Q: What does RPBE + defect scattering theory give for Nᵢ in titanium monosilicide [Pnma] (remark: not checked against measurements; only the initial slope, as a whole at.% may add far less)?
A: The average residual resistivity per at.% over crystal directions, dilute limit is 76.4 μΩ cm per at.%.

Q: What does PBEsol + defect scattering theory give for Ni_{Rh} in rhodium silicide [Pnma] (remark: not checked against measurements; only the initial slope, as a whole at.% may add far less)?
A: The average residual resistivity per at.% over crystal directions, dilute limit is 51.8 μΩ cm per at.%.

Q: What does LAK + defect scattering theory give for off-center substitutional O at the Si site in zirconium monosilicide [Cmcm] (remark: not checked against measurements)?
A: The average residual resistivity per at.% over crystal directions, dilute limit is 33.4 μΩ cm per at.%.

Task: estimate the r²SCAN + defect scattering theory result for Pt_{Si} in titanium disilicide [Cmcm] (the 4c Si site whose nearest neighbor is Si at 2.38 Å) (remark: not checked against measurements).
Answer: average residual resistivity per at.% over crystal directions, dilute limit 55.9 μΩ cm per at.%, a-axis residual resistivity per atomic percent in the dilute limit 43.2 μΩ cm per at.%, dρ_0,b/dc (c → 0) 89.1 μΩ cm per at.% and specific residual resistivity along the c axis (dilute limit) 35.3 μΩ cm per at.%

Q: What does RPBE + defect scattering theory give for Vac_{W} in tungsten [Im3̄m] (remark: spin-orbit coupling would change it)?
A: The residual resistivity per atomic percent in the dilute limit is 12.4 μΩ cm per at.%.

Task: estimate the LAK + defect scattering theory result for Vac_{Si} in calcium disilicide [R3̄m] (the 6c Si site whose nearest neighbor is Si at 2.38 Å) (remark: not checked against measurements).
Answer: average residual resistivity per at.% over crystal directions, dilute limit 112 μΩ cm per at.%

Q: What does RPBE + defect scattering theory give for W on Si's site in RuSi [Pm-3m] (remark: not checked against measurements; spin-orbit coupling would change it)?
A: The residual resistivity per atomic percent in the dilute limit is 15.0 μΩ cm per at.%.

Q: What does LAK + defect scattering theory give for Tiᵢ in Al-Ti compound Al₂Ti [Cmmm] (with the a axis shorter than b) (remark: not checked against measurements)?
A: The average residual resistivity per at.% over crystal directions, dilute limit is 46.3 μΩ cm per at.%.